Simulation summary

Calculations on a hexagonal wurtzite Al0.67Sc0.33N(0001) slab between the Ti-terminated (111) surfaces of two TiN electrodes shorted together (8 cation planes thick, ordered alloy with zigzag chains of the rarer cation, rock-salt TiN strained to fit the film, single domain, with 1/3 F added for each outermost cation at its top interface, polarized away from the top interface) with r2SCAN+rVV10 (remark: not checked against measurements; the electrode is strained by up to 5.6%; an interface reacted; a band edge is near the Fermi level in r2SCAN+rVV10, so carriers may spill into the film) yield a Pz(mid-film structure) − Pz(layered hexagonal) at zero field of 112.3 μC/cm2 and an electric flux density at the center of the film of 116.6 μC/cm2.
Calculations on a hexagonal wurtzite Zn0.67Mg0.33O(0001) slab between the Al-terminated (001) surfaces of two IrAl electrodes shorted together (8 cation planes thick, ordered alloy with zigzag chains of the rarer cation, CsCl-type IrAl strained to fit the film, single domain) with r2SCAN+rVV10 (remark: not checked against measurements; the electrode is strained by up to 6.2%; an interface reacted; a band edge is near the Fermi level in r2SCAN+rVV10, so carriers may spill into the film) yield a Pz(mid-film structure) − Pz(layered hexagonal) at zero field of 84.5 μC/cm2 and an electric flux density at the center of the film of 85.9 μC/cm2.
With r2SCAN+rVV10, we obtain for a shorted capacitor of polar (Pca21) HfO2 (111) between Re(0001) electrodes (6 cation planes thick, hcp Re strained to fit the film, abrupt single-domain model, polarization counted from cubic fluorite) (remark: not checked against measurements) an out-of-plane polarization change ΔPz from cubic fluorite to the film-center structure at zero field of 34.2 μC/cm2, an electric flux density at the center of the film of 34.8 μC/cm2, an out-of-plane strain εzz in the middle of the film (vs. bulk at the same in-plane lattice constants) of 0.0 % and a bulk value of the average out-of-plane cation–anion polar shift of 0.17 Å.
With r2SCAN+rVV10, we obtain for a shorted capacitor of tetragonal (P4mm) KNbO3 (001) between SrO-ended SrMoO3(001) electrodes (17 cation planes thick, ending in NbO2, cubic perovskite SrMoO3 strained to fit the film, started as one domain, polarity named as it started) (remark: not checked against measurements; the film split into two opposed domains, so its polarization and field are only means; carriers spilled into the film in r2SCAN+rVV10, so barriers and fields reflect a pinned band edge, not the interface) a zero-field polarization Pz of the local structure in the middle of the film of 10.4 μC/cm2.
Calculations on a shorted capacitor of polar (Pca21) ZrO2 (111) between Ru(0001) electrodes (6 cation planes thick, hcp Ru strained to fit the film, abrupt single-domain model, polarization counted from cubic fluorite, with 1/2 O removed for each outermost cation at its top interface, polarized toward the top interface) with r2SCAN+rVV10 (remark: not checked against measurements) yield an out-of-plane polarization change ΔPz from cubic fluorite to the film-center structure at zero field of 29.5 μC/cm2, an electric flux density at the center of the film of 29.1 μC/cm2, an out-of-plane strain εzz in the middle of the film (vs. bulk at the same in-plane lattice constants) of 0.1 % and a bulk value of the average out-of-plane cation–anion polar shift of 0.17 Å.
Calculations on the Mo(110)/wz-Al0.67Sc0.33N(0001)/Mo(110) heterostructure under short-circuit conditions (8 cation planes thick, ordered alloy with zigzag chains of the rarer cation, bcc Mo strained to fit the film, single domain, with 1/3 F added for each outermost cation at its top interface, polarized toward the top interface) with r2SCAN+rVV10 (remark: not checked against measurements) yield a Pz(mid-film structure) − Pz(layered hexagonal) at zero field of 108.3 μC/cm2, an electric flux density at the center of the film of 109.3 μC/cm2, an out-of-plane strain εzz in the middle of the film (vs. bulk at the same in-plane lattice constants) of 0.4 % and a bulk value of the average out-of-plane cation–anion polar shift of 0.50 Å.
Calculations on a shorted capacitor of polar (Pca21) Hf0.5Zr0.5O2 (001) between Ti-ended TiN(111) electrodes (8 cation planes thick, ordered alloy, rock-salt TiN strained to fit the film, single domain, polarization counted from cubic fluorite, with Ga in place of all the outermost cations and 1/2 O removed for each outermost cation at its top interface, polarized away from the top interface) with r2SCAN+rVV10 (remark: not checked against measurements; an interface reacted; the film became distorted at an interface) yield an out-of-plane polarization change ΔPz from cubic fluorite to the film-center structure at zero field of 36.0 μC/cm2, an electric flux density at the center of the film of 31.3 μC/cm2 and an out-of-plane strain εzz in the middle of the film (vs. bulk at the same in-plane lattice constants) of 0.5 %.
With r2SCAN+rVV10, we obtain for a hexagonal wurtzite GaN(0001) slab between the V-terminated (111) surfaces of two VN electrodes shorted together (8 cation planes thick, rock-salt VN strained to fit the film, single domain) (remark: not checked against measurements; an interface reacted; carriers spilled into the film in r2SCAN+rVV10, so barriers and fields reflect a pinned band edge, not the interface) a Pz(mid-film structure) − Pz(layered hexagonal) at zero field of 139.0 μC/cm2 and an electric flux density at the center of the film of 145.4 μC/cm2.
With r2SCAN+rVV10, we obtain for ferroelectric t-PbZr0.5Ti0.5O3(001) (space group P4mm) between O-terminated RuO2(101) electrodes in short circuit (11 cation planes thick, ending in (Zr,Ti)O2, ordered alloy, rutile RuO2 strained to fit the film, abrupt single-domain model) (remark: not checked against measurements; the electrode is strained by up to 5.5%; an electrode reconstructed) a zero-field polarization Pz of the local structure in the middle of the film of 66.1 μC/cm2 and an out-of-plane strain εzz in the middle of the film (vs. bulk at the same in-plane lattice constants) of -1.6 %.